Calculated properties

crystal; symmetry; method; hole mass (harmonic mean over directions) [m_e]; shear modulus (Hill average) [GPa]; Young's modulus (Hill average) [GPa]; elastic constant C11 [GPa]; elastic constant C12 [GPa]
Li2CdSnBr6; R3; r2SCAN; 2.038; 9.91; 26.33; 39.73; 20.06